Simulation summary

PBEsol on HSE06 geometries gives Al_Si in 4H-SiC (4H polytype, charge 0, spin 1/2, on the hexagonal site of Si, about C1 symmetry, nucleus: C with 3 Si at 1.85 to 1.86 Å and 1 Al at 1.99 Å, 3.23 Å from the atom with the most spin) (remark: the cell is far too small for this state; sensitive to the k-mesh) a ¹³C Fermi contact term a of 2.86 MHz, a b(¹³C) (where A∥ = a + 2b) of 5.38 MHz and a net unpaired spin inside the atomic Voronoi polyhedron of 0.052 electrons.